First-principles data

Q: What does PBEsol give for Hf3TaMn2Au18 (I4mm)?
A: The net moment is 0.38 μB per atom.

Q: What does r2SCAN give for the (0001) surface plane of FePt3 (#194) (thickness t = 8.9 Å)?
A: The net moment is 1.18 μB per atom.

Task: estimate the SOGGA result for the (100) surface plane of NiTaO4 (#109) (thickness t = 9.8 Å).
Answer: net moment 0.13 μB per atom

Task: estimate the HSE06 result for the (100) surface of CoPd3Ni4 (I4/mmm) (9.2 Å film) (remark: doubtful: the cells may be in different spin or electronic states, so their differences needn't come from the stated change).
Answer: net moment 0.86 μB per atom

Task: estimate the LDA result for TaVCdBr6 (#8).
Answer: net moment 0.10 μB per atom

Q: What does r2SCAN give for Mn2NiAs (#216)?
A: The net moment is 1.21 μB per atom.

Task: estimate the r²SCAN+rVV10 result for a freestanding sheet of CoFCl (#11) (1 monolayer).
Answer: net moment 1.00 μB per atom

Q: What does r²SCAN+rVV10 give for the (100) surface plane of trirutile Ta2VO6 (thickness t = 7.1 Å) (remark: not the ground state)?
A: The net moment is 0.26 μB per atom.

Q: What does r2SCAN give for the (110) surface plane of UAu2Al2 (#67) (thickness t = 4.3 Å) (remark: not the ground state; doubtful: this method may have relaxed the cell to another structure than the given one)?
A: The net moment is 0.63 μB per atom.

Task: estimate the AM05 result for the (0001) surface plane of Fe (#166) (thickness t = 7.7 Å).
Answer: net moment 0.50 μB per atom

Q: What does PBEsol give for the (11-20) surface plane of TmPtP (#187) (thickness t = 4.1 Å)?
A: The net moment is 0.50 μB per atom.

Q: What does r2SCAN give for the (100) surface plane of ScFeC2 (#129) (thickness t = 5.0 Å)?
A: The net moment is 0.57 μB per atom.

Q: What does TM give for Fe5Co (#2)?
A: The net moment is 2.38 μB per atom.

Task: estimate the PBEsol+SOC result for rock salt UN.
Answer: net moment 0.46 μB per atom

Q: What does HSE06+D3(BJ) give for a freestanding sheet of VSe2 (#194) (4L)?
A: The net moment is 0.35 μB per atom.

Task: estimate the vdW-DF-cx result for the (11-20) surface plane of RbMnVBr6 (#149) (thickness t = 10.0 Å).
Answer: net moment 0.78 μB per atom